Computed values

PET-OMat-S (machine-learned potential) gives a neutral Se interstitial in spinel CdCr2Se4 in Fd-3m (28-atom cell, from the pure elements) an E_f of 1.66 eV.
GGA-PBEsol gives neutral V_N in ordered Hf0.5Zr0.5N in P-6m2 (36-atom cell, chemical potentials of the pure elements) an E_f of 3.68 eV.